DFT results

[r²SCAN+U] Ca2MgFeSi4O12 [C2]: formation energy = -3.10 eV/atom
[r²SCAN] ordered Cd0.25Zn0.75O [P3m1]: formation energy = -1.49 eV/atom
[r²SCAN] BiMnS2Br [C2/m]: formation energy = -0.83 eV/atom
[r²SCAN] PrBi2O4Cl [P4/mmm]: formation energy = -2.14 eV/atom